Computed values

formula & symmetry & system & theory & remark & result \\
\hline
wurtzite AlN & P63mc & Ge on Al's site next to a vacancy of Al, charge -1, spin 1/2, about Cs symmetry, nucleus: N with 3 Al at 1.87 Å, with the most spin & r2SCAN on HSE06 geometries & in a test radical the isotropic part was over 25% off the all-electron value & isotropic hyperfine parameter A_iso of ¹⁴N 47.8 MHz; ¹⁴N dipolar HFCC A_dip (A∥ = A_iso + 2A_dip) 34.2 MHz \\
cubic BN & - & Si_B–V_B, charge -1, spin 1/2, about Cs symmetry, nucleus: N with 3 B at 1.52 Å, with the most spin & HSE06 & - & isotropic hyperfine parameter A_iso of ¹⁴N 55.8 MHz; ¹⁴N dipolar HFCC A_dip (A∥ = A_iso + 2A_dip) 38.0 MHz; ¹⁴N NQCC 2.92 MHz; η 0.01; spin density integrated over the atom's Voronoi cell 0.713 electrons; s-orbital spin population in the atom's PAW sphere 0.029 electrons \\
wurtzite GaN & P63mc & Cr on Ga's site, charge -1, spin 2, about C3v symmetry, nucleus: N with 4 Ga at 1.93 to 1.96 Å, 4.95 Å from the atom with the most spin, mean of 6 alike & DD-PBE0 on HSE06 geometries & - & isotropic hyperfine parameter A_iso of ¹⁴N 1.11 MHz; ¹⁴N dipolar HFCC A_dip (A∥ = A_iso + 2A_dip) 0.09 MHz; ¹⁴N NQCC -0.30 MHz; spin density integrated over the atom's Voronoi cell 0.005 electrons \\